With r2SCAN+D3(BJ), we obtain for substitutional Se on the Te site in NbTeBr$_3$ (#13) (substituted fraction x = 1/8) an energy of substitution of -0.41 eV.
Calculations on V substituting for Ta in TaPd (P4/nmm) (1 in 16) with DFT-PBEsol yield an energy of substitution of 0.52 eV.
With optB86b-vdW, we obtain for substitutional Ta on the Mo site in Cr3Si-type Mo$_3$Sn (substituted fraction x = 1/24) (remark: doubtful: it includes the strain energy of another functional's geometry) an energy of substitution of -0.37 eV.
With DFT-PBEsol, we obtain for substitutional Pt on the Hg site in HgTe (#154) (substituted fraction x = 1/12) (remark: doubtful: this method may have relaxed the cell to another structure than the given one) an energy of substitution of 0.13 eV.
With SCAN+rVV10, we obtain for substitutional Ir on the Rh site in ScRh$_2$Ni (#123) (substituted fraction x = 1/16) (remark: doubtful: it includes the strain energy of another functional's geometry) an energy of substitution of -0.08 eV.
Calculations on Bi substituting for Al in AgAlS2 (P3m1) (1 in 9) with hybrid DFT (HSE06) (remark: doubtful: it includes the strain energy of another functional's geometry) yield an energy of substitution of 2.98 eV.
Calculations on substitutional Br on the Cl site in ZnN$_4$H$_8$Cl$_2$ (#12) (substituted fraction x = 1/6) with hybrid DFT (HSE06) yield an energy of substitution of 0.31 eV.
Calculations on substitutional Nb on the Co site in C15 TaCo$_2$ (substituted fraction x = 1/16) with MACE-MPA-0 (machine-learned potential) yield an energy of substitution of 0.67 eV.
Calculations on Bi substituting for Si in Ag2FeSiS4 (Pc) (1 in 4) with DFT (r2SCAN) yield an energy of substitution of 2.21 eV.
Calculations on Ag substituting for Pt in Sr6RhPt (P-31c) (1 in 4) with DFT (LDA) (remark: doubtful: it includes the strain energy of another functional's geometry) yield an energy of substitution of 1.50 eV.
Calculations on Ge substituting for Sb (site 3 of 3) in Al8As5Sb3 (P1) (1 in 6) with WC (remark: doubtful: it includes the strain energy of another functional's geometry) yield an energy of substitution of 0.76 eV.
With hybrid DFT (HSE06), we obtain for substitutional Hg on the Al site (site 3 of 3) in La$_2$CoAl$_8$ (#65) (substituted fraction x = 1/24) an energy of substitution of 0.72 eV.
With DFT (r2SCAN), we obtain for substitutional Cl on the O site in SrLa$_2$AlO (#10) (substituted fraction x = 1/6) (remark: doubtful) an energy of substitution of 3.72 eV.
Calculations on substitutional Ge on the P site (site 3 of 3) in In$_5$GaP$_3$As$_3$ (#25) (substituted fraction x = 1/6) with hybrid DFT (HSE06) (remark: doubtful) yield an energy of substitution of 1.66 eV.
With BEEF-vdW, we obtain for Au substituting for Ni in Ru3Ni (P-6m2) (1 in 9) (remark: doubtful: it includes the strain energy of another functional's geometry) an energy of substitution of 0.58 eV.
With DFT (r2SCAN), we obtain for substitutional Ni on the Co site (site 2 of 2) in LaYCo$_4$ (#47) (substituted fraction x = 1/16) (remark: doubtful) an energy of substitution of -0.28 eV.